Computed values

face-centered cubic Co(001) surface (film 5.3 angstroms in thickness) was studied in DFT (PBE), where its work function equals 4.71 eV. As measured, Co (fcc, Fm-3m) has a work function of 5 eV. A nanosheet of VHfS4 (P2/m) (number of layers: 1) was studied in PBE+D3(BJ), where its work function equals 5.84 eV.